{"formula": "cubic BeSe (110) on top of tetragonal CuGaS₂ (110)", "xc": "r2SCAN+rVV10 with dielectric-dependent hybrid r2SCAN band edges", "remark": "this method missed its lab check", "conduction band offset (BeSe relative to CuGaS₂) [eV]": 0.83}
{"formula": "tetragonal CuGaS₂ (110) on top of tetragonal CuAlS₂ (110)", "xc": "r2SCAN+rVV10 with HSE06 band edges", "remark": "this method missed its lab check", "conduction band offset (CuGaS₂ relative to CuAlS₂) [eV]": -0.64}
{"formula": "tetragonal CuGaTe₂ (110) on top of zinc-blende ZnTe (110)", "xc": "HSE06", "remark": "this method missed its lab check", "conduction band offset (CuGaTe₂ relative to ZnTe) [eV]": -0.39}
{"formula": "cubic InAs (110) on top of cubic InP (110)", "experiment": "the interface of InP with InAs: conduction band offset 0.5 eV (InP's edge is the higher)", "xc": "r2SCAN+rVV10", "remark": "this method missed its lab check", "conduction band offset (InAs relative to InP) [eV]": -0.66}